Ni3Sc3Zn (Cmcm) by r²SCAN => absorption of a small sphere in water (400 to 700 nm) 17 μm²/μm³, absorption of a small sphere in water (700 to 1350 nm) 5.5 μm²/μm³
BaPtSi4 (C2/m) by r²SCAN => absorption of a small sphere in water (400 to 700 nm) 12 μm²/μm³, absorption of a small sphere in water (700 to 1350 nm) 3.7 μm²/μm³
GeLa3Te2 (Immm) by r2SCAN+rVV10 => absorption of a small sphere in water (400 to 700 nm) 14 μm²/μm³, absorption of a small sphere in water (700 to 1350 nm) 6.7 μm²/μm³
CaPRh (I41md) by r²SCAN => absorption of a small sphere in water (400 to 700 nm) 21 μm²/μm³, absorption of a small sphere in water (700 to 1350 nm) 7.9 μm²/μm³
Al2Ba3In4 (C2/m) by r²SCAN => absorption of a small sphere in water (400 to 700 nm) 15 μm²/μm³, absorption of a small sphere in water (700 to 1350 nm) 7.1 μm²/μm³
La2YP3 (P-3m1) by r2SCAN+rVV10 => absorption of a small sphere in water (400 to 700 nm) 11 μm²/μm³, absorption of a small sphere in water (700 to 1350 nm) 4.6 μm²/μm³
Nb2Ru5Ta (Pbam) by r²SCAN => absorption of a small sphere in water (400 to 700 nm) 6.1 μm²/μm³, absorption of a small sphere in water (700 to 1350 nm) 3.2 μm²/μm³
As3Ba2Ta (Cmcm) by r2SCAN+rVV10 => absorption of a small sphere in water (400 to 700 nm) 9.4 μm²/μm³, absorption of a small sphere in water (700 to 1350 nm) 3.6 μm²/μm³
AlPd5Ta (P4/mmm) by r²SCAN => absorption of a small sphere in water (400 to 700 nm) 7.5 μm²/μm³, absorption of a small sphere in water (700 to 1350 nm) 2.8 μm²/μm³
IrSc2 (Pnma) by r²SCAN => absorption of a small sphere in water (400 to 700 nm) 14 μm²/μm³, absorption of a small sphere in water (700 to 1350 nm) 5.5 μm²/μm³
SrIr4In6 (I-42m) by r²SCAN => absorption of a small sphere in water (400 to 700 nm) 18 μm²/μm³, absorption of a small sphere in water (700 to 1350 nm) 7.4 μm²/μm³
GePdV6 (Pm-3) by r²SCAN => absorption of a small sphere in water (400 to 700 nm) 11 μm²/μm³, absorption of a small sphere in water (700 to 1350 nm) 3.0 μm²/μm³
Ag3In (I4/mmm) by r²SCAN => absorption of a small sphere in water (400 to 700 nm) 18 μm²/μm³, absorption of a small sphere in water (700 to 1350 nm) 1.8 μm²/μm³
Cu2InPd5 (I4/mmm) by r²SCAN => absorption of a small sphere in water (400 to 700 nm) 19 μm²/μm³, absorption of a small sphere in water (700 to 1350 nm) 4.3 μm²/μm³
Ag4Zr (I4/m) by r²SCAN => absorption of a small sphere in water (400 to 700 nm) 18 μm²/μm³, absorption of a small sphere in water (700 to 1350 nm) 3.9 μm²/μm³
DyHg3 (P63/mmc) by r²SCAN => absorption of a small sphere in water (400 to 700 nm) 20 μm²/μm³, absorption of a small sphere in water (700 to 1350 nm) 3.2 μm²/μm³
Sc3P2 (Pnma) by r²SCAN => absorption of a small sphere in water (400 to 700 nm) 13 μm²/μm³, absorption of a small sphere in water (700 to 1350 nm) 9.7 μm²/μm³
Rh3Sr2Zn (R-3m) by r²SCAN => absorption of a small sphere in water (400 to 700 nm) 20 μm²/μm³, absorption of a small sphere in water (700 to 1350 nm) 4.4 μm²/μm³
Ni6P2Sb4Sr3 (Immm) by r²SCAN => absorption of a small sphere in water (400 to 700 nm) 22 μm²/μm³, absorption of a small sphere in water (700 to 1350 nm) 6.6 μm²/μm³
CaPdSn6 (Amm2) by r²SCAN => absorption of a small sphere in water (400 to 700 nm) 11 μm²/μm³, absorption of a small sphere in water (700 to 1350 nm) 2.6 μm²/μm³
Ta4Fe3 (P6/mmm) by r²SCAN => absorption of a small sphere in water (400 to 700 nm) 10 μm²/μm³, absorption of a small sphere in water (700 to 1350 nm) 3.8 μm²/μm³
Al2Au2BaMg (P-3m1) by r²SCAN => absorption of a small sphere in water (400 to 700 nm) 18 μm²/μm³, absorption of a small sphere in water (700 to 1350 nm) 4.4 μm²/μm³
C4GaV8 (C2/m) by r²SCAN => absorption of a small sphere in water (400 to 700 nm) 12 μm²/μm³, absorption of a small sphere in water (700 to 1350 nm) 4.2 μm²/μm³
Be2CoPt (Fm-3m) by r²SCAN => absorption of a small sphere in water (400 to 700 nm) 15 μm²/μm³, absorption of a small sphere in water (700 to 1350 nm) 5.4 μm²/μm³